Computed values

compound	space group	system	theory	remark	result
EuFCl	P4/nmm	(100) surface, 4.0 Å film	HSE	-	E_vac − E_VBM 4.64 eV
Li2BF5	I41/amd, #141	neutral vacant boron site, 32-atom supercell, referenced to the pure elements	GGA-PBEsol	doubtful: the cell, or its vacuum, may be too small for this result	formation energy E_f 13.64 eV
SrMg4Pd2	P42/mnm	neutral Mg vacancy, 28-atom cell	HISS	-	density of electronic states g(E) within roughly 0.4 eV on either side of the Fermi level 0.367 states/eV per atom
kagome-staircase nickel orthovanadate	-	nitrogen replacing oxygen (site 2 of 3), 1-in-16 replacement	r²SCAN	-	net spin magnetization integrated over the cell 11 μB; largest single-site spin moment (m_max) 1.631 μB
L12 TaCo3	Pm-3m, #221	-	DFT-LDA	-	density of electronic states g(E) within roughly 0.4 eV on either side of the Fermi level 1.160 states/eV per atom
Co2Pd2Ni3	Imm2, #44	(010) face, thickness t = 8.8 Å	GGA-PBEsol	-	surface energy σ 2.48 J m-2
Y5Cu4Ga	P4/mmm, #123	-	r²SCAN	-	lattice parameter along the a axis 3.482 Å; cell length c 17.46 Å; mass density 6.028 g/cc; mean NN distance 3.008 Å; shortest interatomic distance d_min 2.996 Å
Ti2Ta	-	film with its surfaces parallel to the (10-11) planes, approximately 9 Å thick, with Zr on the outermost Ti sites	WC	-	E_vac − E_F 4.34 eV
Ca2GaAl2	C2/m, #12	(010) face, thickness t = 8.9 Å	r²SCAN	-	E_vac − E_F 3.51 eV
Ti6C5	C2/m, #12	(110) face, thickness t = 4.4 Å	r²SCAN	-	E_vac − E_F 2.69 eV
stibnite antimony sulfide	-	arsenic replacing sulfur (3-fold site), 1-in-24 replacement	r²SCAN+D4	doubtful: it includes the strain energy of another functional's geometry	substitution energy E_sub 1.77 eV
Y2In3Al3N8	P-4	neutral Al vacancy (site 1 of 2), 32-atom cell	HSE	-	theoretical maximum bandgap in the neighbourhood of the Fermi energy 0.399 eV; theoretical electronic gap between occupied and empty levels 0.399 eV; net spin magnetization integrated over the cell 3 μB; largest single-site spin moment (m_max) 0.660 μB
ScZrNi2	Fm-3m, #225	-	SevenNet-l3i5 (machine-learned potential)	-	bulk modulus B 120 GPa
sodium tetraselenide (NaSe2)	I-42d, #122	sulfur replacing selenium (4-fold site), 1-in-32 replacement	vdW-DF-cx	doubtful: it includes the strain energy of another functional's geometry	substitution energy E_sub -0.20 eV
CaRhBi2	P4/nmm, #129	lead replacing bismuth (8-fold site), 1-in-16 replacement	HSE	-	density of electronic states g(E) within roughly 0.4 eV on either side of the Fermi level 0.472 states/eV per atom
Sn2Ge3C	Cm, #8	-	r²SCAN	-	lattice parameter along the a axis 6.911 Å; length of lattice vector b 11.90 Å; cell length c 3.932 Å